* cubic diamond (C), Be_C center, charge -1, spin 1/2, about C3v symmetry, nucleus: C with 4 C at 1.50 to 1.55 Å, 1.5 Å from the atom with the most spin, mean of 3 alike: HSE06 hybrid DFT ¹³C Fermi contact term a -11.2 MHz, b(¹³C) (where A∥ = a + 2b) 2.27 MHz, ∫(ρ↑ − ρ↓) dV over the atom's Voronoi cell 0.006 electrons, spin-up minus spin-down s occupation in the atom's PAW sphere -0.002 electrons, PAW-sphere p spin population of the atom -0.002 electrons
* O_i near the o-Hf₀.₅Zr₀.₅O₂(100)/a-SiO₂ interface, 0.5 Å into the amorphous SiO2 from interface 2, bonded to 1 O + 1 Zr at charge 0, bonded to 1 Hf + 1 Si + 1 Zr at charge -2: HISS (remark: one site in one model; the same calculation in HSE06 missed its lab check) ε(0/-2) − E_VBM (orthorhombic Hf₀.₅Zr₀.₅O₂) 2.22 eV
* gaseous V(vinyl)Cl3, name: trichloro(vinyl)vanadium: binary-encounter-Bethe (BEB) theory on G0W0 levels//ωB97X-D3(BJ) (remark: not checked against measurements) maximum total EI cross section 18.8 Å², electron ionization (EI) cross-section peak energy 72 eV
* an O vacancy near the interface of amorphous ZrO2 on amorphous Al2O3, 0.1 Å into the amorphous Al2O3 from interface 1: TASK (remark: one site in one model; shallow levels aren't counted; the defect moves or rebonds away from this site; a lower structure may be missing) equilibrium trap charge state with EF at Ev of a-ZrO₂ 2 e, stable charge state with the Fermi level at the conduction band minimum of a-ZrO₂ 1 e
* Pt atom inserted into amorphous Ru₇₂B₂₈, relaxed from the largest voids, mean over sites: RPBE on r²SCAN geometries (remark: not checked against measurements; a learned potential made the glass; other atoms move most in some hops) dissolution energy at the saddle point of the lowest-barrier hop, relative to bulk Pt 2.47 eV
* clean Mo(110), band of the C-H stretch of CH3 bonded to Mo and Si (the highest in wavenumber of 3 such; 2 modes per cell) at the reacting site after the step SiHMe3 → SiMe3* + H*, 1.1 nm² cell: DFT (PBEsol) (remark: such values missed their lab check in r2SCAN+rVV10; the product may have lower forms) intensity-weighted ⟨ν̃_harm⟩ 2964 cm⁻¹
* GaN, Be_Ga–V_N center, charge +1, spin 1/2, about C3v symmetry, nucleus: Be with 3 N at 1.71 Å, part of the defect, 3.71 Å from the atom with the most spin: HSE06 hybrid DFT (remark: this charge is never the stable one) ⁹Be isotropic hyperfine interaction constant a 0.29 MHz, axial hyperfine constant (A∥ − a_iso)/2 of the ⁹Be nucleus -0.31 MHz, ⁹Be quadrupole coupling constant 2.14 MHz, asymmetry parameter of the electric-field-gradient (EFG) tensor 0.00, ∫(ρ↑ − ρ↓) dV over the atom's Voronoi cell 0.034 electrons, PAW-sphere p spin population of the atom 0.001 electrons
* Si₂H₆* dissociation to 2 SiH₃* on Ru(0001) pre-covered with 5.9 Cl atoms/nm², 1.02 nm² cell: rev-vdW-DF2 (remark: this method missed its lab check on clean surfaces' barriers; an adsorbate has partly split; it may split as it lands; the barrier may be too low, as DFT didn't follow the whole path) activation energy from the adsorbed reactant 0.42 eV
* orthorhombic ZrSi₂ (Cmcm, No. 63), suspended (010)-oriented film, 0.99 nm in thickness,, 6 atomic layers, both faces Si-terminated and cut 2.14 Å above the next Zr layer, 300 K, current along [001]: r2SCAN meta-GGA (remark: not checked against measurements) width-normalised ballistic conductance for a chemical potential shift of -0.2 eV 10.5 G₀/nm, width-normalised ballistic conductance for a chemical potential shift of -0.1 eV 11.3 G₀/nm, width-normalised ballistic conductance for a chemical potential shift of +0.1 eV 9.14 G₀/nm, width-normalised ballistic conductance for a chemical potential shift of +0.2 eV 7.68 G₀/nm
* antipolar orthorhombic (Pbca) Hf₀.₅Zr₀.₅O₂ co-doped with 6.25 cat.% Y and 6.25 cat.% P, stress-free, one quasi-random Hf14Zr14Y2P2O64 cell: r²SCAN+rVV10 average Bader charge of Y 2.26 e, average Bader charge of Hf 2.73 e, average Bader charge of Zr 2.69 e, average Bader charge of P 3.84 e, average Bader charge of O -1.38 e
* HfZrO4 (Pc), La on Hf's site next to Ta on Hf's site, polar orthorhombic phase, Hf and Zr in alternate (001) planes, charge 0, atom: Ta with 7 O at 1.88 to 2.24 Å, part of the defect: PBEsol ΔSCF on r²SCAN geometries (remark: such values missed their lab check, which had only other elements; the frozen core may make Ta's shifts 10 to 20% too large) Ta 4f core-level binding energy shift relative to substitutional Ta on the Hf site in charge state +1 -0.24 eV
* m-ZrO₂, Sc_Zr–Ta_Zr center, in its lowest form at each charge: HSEsol (remark: its two charges lie on unlike sites or axes; not checked against measurements) (0/-1) CTL above the VBM 4.86 eV, pressure coefficient of the (0/-1) transition level relative to the valence band maximum 23 meV/GPa, d[EC − ε(0/-1)]/dP -16 meV/GPa
* bare amorphous InGaZnO4, etch step *GaF + HF(g) → *GaF-F + H (on 1 O), where F is shared with In (HF splitting its H-F bond; once the site has reacted with 1 HF), at a site with one Ga that starts bonded to O at 1.87, O at 1.89, O at 1.90, O at 1.94 and F at 2.20 Å, 1.16 nm² cell: HSE06-D3(BJ)//r²SCAN+rVV10 (remark: one patch of a glass that a learned potential made; the product is barely a minimum; the reference surface relaxed to a lower form) calculated E_gap (thin slab, incl. surface states, products adsorbed) 3.02 eV
* uncovered (110) surface of GeO₂ with the rutile structure, ordered monolayer of the sulfonic acid C18H38O3S (R-SO3H → RSO3* + H*, R = octadecyl, H* on a surface anion): BEEF-vdW on rev-vdW-DF2 geometries (remark: not checked against measurements; sensitive to the slab's thickness; a small difference, which magnifies errors) energy change per molecule added on taking the packing density from 2.80 to 3.74 per nm² (negative if energy is released) -1.3 eV
* zinc-blende InP (F-43m), Hf migration by the interstitial mechanism, path: the lowest for long-range travel, charge +4: r2SCAN meta-GGA (remark: this method missed its lab check) ΔP_min, lowest principal value of the transition-state elastic dipole tensor less the orientational average of the ground-state one (P > 0 for expansion) -3.6 eV, ΔP2 (ΔP1 ≤ ΔP2 ≤ ΔP3), principal values of the saddle-point elastic dipole minus the orientation-averaged ground-state dipole, positive = expansive 3.3 eV, maximum eigenvalue of the elastic dipole difference P_saddle − ⟨Pgs⟩, with ⟨ ⟩ the average over orientations (positive = expansive) 3.3 eV
* interstitial O near the interface of amorphous HfO2 on amorphous InGaZn4O7, 2.4 Å into the amorphous HfO2 from interface 1, bonded to 3 Hf + 1 O at charge +2, bonded to 4 Hf at charge -2: HSE06 hybrid DFT (remark: one site in one model; the defect moves or rebonds away from this site; its depth differs with its charge; this method missed its lab check) effective correlation energy U (negative for negative-U behavior), charge state +1 -1.39 eV